{"compound": "ordered CaPd2Ge1.5Si0.5", "space_group": "C222", "system": "zirconium on the calcium site, 1 out of 6", "method": "r2SCAN", "remark": "doubtful", "substitution energy [eV]": 0.79}
{"compound": "CuHf2Ge", "space_group": "P21/m", "method": "r2SCAN+D3(BJ)-ATM", "V/N [Å³ per atom]": 17.5}
{"compound": "AlMg2NaS4", "space_group": "I-42m", "method": "MACE-MPA-0 (machine-learned potential)", "bulk modulus B [GPa]": 48}
{"compound": "ordered Si0.5Ge0.375Sn0.125", "space_group": "Cmm2", "system": "neutral germanium-site vacancy (next to 1 Ge, 2 Si and 1 Sn), 32-atom host supercell, chemical potentials taken from the elemental phases", "method": "SevenNet-0 (machine-learned potential)", "defect formation enthalpy ΔHf [eV]": 1.49}
{"compound": "Cs2BrClF12", "space_group": "R-3", "method": "HSE06", "crystallographic density Dx [g/cm^3]": 3.376, "average nearest-neighbour interatomic distance [Å]": 1.985, "length of lattice vector a [Å]": 8.012, "unit cell dimension c [Å]": 16.17, "average nearest-neighbor distance around Cl (CN = 6) [Å]": 1.773, "average nearest-neighbor distance around Br (CN = 6) [Å]": 1.863}
{"compound": "Rh2Sc7Se2", "system": "thin film exposing the (010) face, about 14 Å thick, orientation given in the ordered crystal's axes, with iridium in place of the outermost rhodium", "method": "PBEsol", "average nearest-neighbour interatomic distance [Å]": 2.614, "thickness excluding van der Waals radii [Å]": 12.44, "nearest-neighbour separation between a substitutional atom and the host film [Å]": 2.503}
{"compound": "CuPt3La4", "space_group": "Pmm2", "system": "aluminum on the platinum site (site 3 of 3), 1 out of 12", "method": "PBEsol", "substitution energy [eV]": 1.81}
{"compound": "(100)-oriented MnBaAs2O8 surface", "space_group": "C2/m", "system": "t_film = 8.1 Å", "method": "HISS", "remark": "not the ground state", "max. atomic spin moment ms [μ_B]": 2.563}